Computed values

Formula	Space group	Functional	Result
PrTl	Pm-3m, cubic	DFT (r2SCAN)	shear modulus μ 18.4 GPa; Young's modulus (Y) 49.7 GPa; negative ratio of transverse to axial strain 0.35; density 9.54 g/cc; hydrostatic bulk modulus 56.4 GPa; universal anisotropy index A^U 2.8
Cu2Mn3Cr(PO4)6	P1, triclinic	r²SCAN+U	300 K effective density of valence-band states NV 1.5e+20 cm⁻³; energy separation to the next valence band of the same spin 0.26 eV; absolute energy difference between the majority- and minority-spin VBMs 0.11 eV
La8Si5ON14	P-1, triclinic	DFT (r2SCAN)	r2SCAN band gap without spin-orbit coupling 2.70 eV
Zr3TiSb4	R3, rhombohedral	DFT (r2SCAN)	interband imaginary permittivity ε″ at 3 eV 15; interband imaginary permittivity ε″ at 5 eV 14